DFT results

Calculations on ZrTaCu₂ (P4mm) (+1% biaxial strain in the (001) plane) with PBEsol yield a cell length a of 4.498 Å, a lattice constant c of 9.329 Å, a calculated density of 10.54 g/cc, a mean nearest-neighbour distance of 2.694 Å, a minimum first-shell distance around Cu of 2.640 Å and a maximum first-shell Cu–neighbour separation r_max of 3.394 Å.
Calculations on KAlTi2O6 (Amm2) with MACE-MPA-0 (machine-learned potential) yield a V/N of 17 Å3/atom.
With PBE, we obtain for PtNi₃SiGe₃ (Pm) (+1.5% shear strain between [100] and [010]) a computed E_gap of 0.0 eV.
Calculations on a nanosheet of MoSeTe with PBEsol (remark: doubtful) yield a VBM depth below vacuum of 4.9 eV.